Simulation summary

formula & symmetry & system & theory & remark & result \\
\hline
trigonal S & P3$_2$21 & +3% uniaxial strain parallel to [1$\bar{1}$00] & PET-MAD-S 1.6+D3(BJ) (machine-learned potential) & - & lowest optical phonon at the zone centre (negative if imaginary) 114.4 cm⁻¹ \\
hexagonal C2 Si1 Sn1 & P6$_3$mc & - & r²SCAN & - & mean electron mass 0.31 m_e \\
monoclinic Hg1 Mg3 S3 Se1 & Pm & - & PBE & - & mean electron mass 0.18 m_e \\
zinc-blende AlP & F-43m & - & r²SCAN & - & volume 20.6 Å³/atom \\
cubic Cd1 In2 O4 & Fd$\bar{3}$m & at the lattice parameters of CdGa$_2$O$_4$ & PBE+D3(BJ) & - & mean electron mass 0.22 m_e \\
InLiO & P4/mmm & +1.5% biaxial strain in the (110) plane & PET-OMAD-S (machine-learned potential) & without LO-TO splitting & top optical phonon 356 cm-1 \\
cubic perovskite SrNbO$_3$ & Pm$\bar{3}$m & (001) in-plane biaxial strain of -0.75% & PBE & - & density 5.747 g/cm³; mean distance to the nearest neighbour 2.184 Å; shortest distance from Sr to its first shell of neighbours 2.846 Å; longest distance from Sr to its first shell of neighbours 2.864 Å; strain normal to the (001) plane 0.485 % \\
S3 Se1 W2 & - & isolated sheet & PBEsol & doubtful & electron affinity 3.93 eV \\